Calculated properties

At the AM05 level, a neutral B interstitial in Pd2CuIn (P4/mmm) (32-atom cell) shows a density of states N(E) averaged over approximately E<sub>F</sub> ± 0.4 eV of 0.302 states/eV per atom.
According to HSE12s+SOC, the (100) face of WMoCr (P4/nmm, no. 129) (film thickness 6.1 Å) (remark: doubtful: it includes the strain energy of another functional's geometry) has a surface energy σ of 3.8 J m⁻².
According to vdW-DF-cx, Mg4Pt4ZnIn3 (P-43m) (remark: doubtful: it includes the strain energy of another functional's geometry) has a formation enthalpy of -0.5 eV/atom.
At the PBEsol+DMFT level, MgRuO4 (Pnc2) shows a highest long-lived on-site d-electron moment in the paramagnetic (PM) phase of 0.584 μ_B and a maximum equal-time d-shell moment of 1.783 μ_B.
According to r2SCAN, In<sub>Ag</sub> (site 3 of 3) in Ag<sub>3</sub>Cu<sub>3</sub>Al (R3m, no. 160) (1 out of 12) has a ΔE<sub>sub</sub> of -0.2 eV.
According to rVV10, Cd<sub>Al</sub> in UPtAl (P-62m, no. 189) (1 out of 9) has a density of states N(E) averaged over approximately E<sub>F</sub> ± 0.4 eV of 1.621 states/eV per atom, a spin polarisation in the vicinity of the Fermi level of 60.38 %, a net μ<sub>spin</sub> per cell of 18.02 μ_B and a max. atomic spin moment m<sub>s</sub> of 1.813 μ_B.
At the HSE12 level, the (010) face of Eu<sub>2</sub>CN<sub>2</sub>Cl<sub>2</sub> (C2/m, no. 12) (film thickness 10.3 Å) (remark: doubtful: it includes the strain energy of another functional's geometry) shows a surface energy σ of 0.4 J m⁻².
According to PET-MAD-S 1.6 (machine-learned potential), Sb<sub>Ta</sub> in LiNbO3-type LiTaO<sub>3</sub> (1 out of 14) has a ΔE<sub>sub</sub> of 5.7 eV.
According to HLE16, CdZn<sub>2</sub>STe<sub>2</sub> (I-4m2, no. 119) has a calculated largest E<sub>g</sub> near the Fermi energy of 1.854 eV and a calculated occupied-unoccupied gap of 1.854 eV.
According to vdW-DF, the (100) face of Pb<sub>4</sub>CdTe<sub>5</sub> (C2/m, no. 12) (film thickness 15.4 Å) (remark: doubtful: it includes the strain energy of another functional's geometry) has a surface energy σ of 0.4 J m⁻².
According to HSE06, Nb<sub>Ta</sub> in TaFeGe (P6<sub>3</sub>mc, no. 186) (1 out of 12) (remark: doubtful: it includes the strain energy of another functional's geometry) has a ΔE<sub>sub</sub> of -0.3 eV.
At the AM05 level, Co<sub>V</sub> in Nb<sub>4</sub>VC<sub>2</sub>N<sub>3</sub> (P3m1, no. 156) (1 out of 4) shows a density of states N(E) averaged over approximately E<sub>F</sub> ± 0.4 eV of 0.427 states/eV per atom, a spin polarisation in the vicinity of the Fermi level of -0.35 % and a max. atomic spin moment m<sub>s</sub> of 0.952 μ_B.
At the HSE06 level, neutral Al<sub>Ti</sub> in TiAl<sub>7</sub> (Fm-3m, no. 225) (aluminum-rich, 32 atoms/cell) (remark: doubtful: it includes the strain energy of another functional's geometry) shows a defect formation enthalpy ΔH<sub>f</sub> of 0.2 eV.
According to PBEsol, CuBiO<sub>3</sub> (Pnma, no. 62) has an incompressibility of 87 GPa.
According to r2SCAN, anti-CdI2-type Ti<sub>2</sub>O (P-3m1, no. 164) has a cell parameter a of 2.955 Å, a c of 4.826 Å, a mass per unit volume of 5.084 g/cm3, a ⟨d<sub>NN</sub>⟩ of 2.145 Å and an average distance between Ti and its 3 nearest neighbours of 2.145 Å. In the lab, it shows a = 2.959 Å (anti-CdI2 type, 298 K) and a density of 5 g/cm³ (hexagonal, X-ray density).
At the HSE06 level, the (10-10) face of TlNO<sub>2</sub> (P3<sub>1</sub>21, no. 152) (film thickness 11.1 Å) shows an ionization energy of 6.1 eV.
According to PBEsol, Ge<sub>Si</sub> in Sc<sub>2</sub>Co<sub>3</sub>Si (P6<sub>3</sub>/mmc, no. 194) (1 out of 6) has a ΔE<sub>sub</sub> of 0.6 eV.
At the r2SCAN level, Nb<sub>Mo</sub> in a sheet of MoTe<sub>2</sub> (1 out of 12) shows a cell parameter a of 3.570 Å, a thickness between the outermost atoms of 3.632 Å, an average of the 6 shortest interatomic distances from the doping site of 2.779 Å and a relative change in area per atom of 0.448 %.
According to HISS, the (100) face of ordered Cd<sub>0.5</sub>Zn<sub>0.5</sub>S<sub>0.5</sub>Se<sub>0.5</sub> (Pmn2<sub>1</sub>, no. 31) (film thickness 6.1 Å) has an ionization energy of 6.9 eV.
According to HSE12s, MnZnFe<sub>4</sub>O<sub>8</sub> (F-43m, no. 216) has a max. atomic spin moment m<sub>s</sub> of 4.147 μ_B.
At the BLYP level, ordered Ba<sub>0.5</sub>Sr<sub>0.5</sub>Cl<sub>2</sub> (R-3m, no. 166) (remark: doubtful: it includes the strain energy of another functional's geometry) shows a formation enthalpy of -2.7 eV/atom.
According to LDA, orthorhombic SrCuO<sub>2</sub> has a density of states N(E) averaged over approximately E<sub>F</sub> ± 0.4 eV of 0.177 states/eV per atom.
At the HSE06 level, a (10-10)-oriented film of YCuPb (film thickness ~8 Å) shows a calculated band gap of 0.0 eV.
At the PBEsol level, CoPtNi<sub>2</sub> (P4mm, no. 99) shows a density of states N(E) averaged over approximately E<sub>F</sub> ± 0.2 eV of 1.299 states/eV per atom, a mean carrier speed at the Fermi energy of 2.733 10⁵ m/s, a spin polarisation in the vicinity of the Fermi level of -66.88 % and a max. atomic spin moment m<sub>s</sub> of 1.802 μ_B.
At the r2SCAN level, HfPdNiAl (P6<sub>3</sub>mc, no. 186) shows a density of states N(E) averaged over approximately E<sub>F</sub> ± 0.2 eV of 0.554 states/eV per atom.
At the r²SCAN+SOC level, neutral Pd<sub>Cu</sub> (5-fold site) in La<sub>2</sub>PdCu<sub>3</sub>Ge<sub>4</sub> (P-4m2, no. 115) (pure-element reservoirs, 30-atom supercell) (remark: doubtful: it includes the strain energy of another functional's geometry) shows a defect formation enthalpy ΔH<sub>f</sub> of -0.8 eV.
At the rVV10 level, a sheet of LaH2I (R-3m) (1 layer) shows a calculated band gap of 2.3 eV.
According to r²SCAN+rVV10, Hf<sub>2</sub>Ti<sub>5</sub>N<sub>7</sub> (R-3m, no. 166) has a density of states N(E) averaged over approximately E<sub>F</sub> ± 0.4 eV of 0.383 states/eV per atom.
At the LDA level, In<sub>Al</sub> (next to 4 Al, 2 Nb and 6 Ti) in Ti<sub>2</sub>NbAl<sub>3</sub> (Cmmm, no. 65) (1 out of 18) shows a density of states N(E) averaged over approximately E<sub>F</sub> ± 0.4 eV of 0.708 states/eV per atom.
According to HSE06+D3, an ultrathin sheet of ordered Hf<sub>0.5</sub>Zr<sub>0.5</sub>S<sub>2</sub> (C2/c, no. 15) (2-layer) has a calculated band gap of 2.0 eV.
At the PBEsol level, the (100) face of Y<sub>2</sub>Ni<sub>2</sub>Ga (Immm, no. 71) (film thickness 6.2 Å) shows a WF of 3.5 eV.
At the r2SCAN level, the (11-20) face of La<sub>2</sub>ZnVO<sub>6</sub> (R-3, no. 148) (film thickness 11.1 Å) shows an ionization energy of 4.4 eV.